Calculated properties

DFT-PBEsol predicts that an ultrathin sheet of Al₂SeS has a lowest zone-center optical phonon frequency (negative if imaginary) of 68.94 cm-1.